crystal; symmetry; method; crystal density [g/cc]; energy relative to competing phases [meV/atom]; cohesion energy [eV/atom]
LiMn2FeO4; No. 82; DFT-r2SCAN; 4.18; 13; 4.93
CuPtO2; No. 53; DFT-PBE; 9.88; 2; 4.31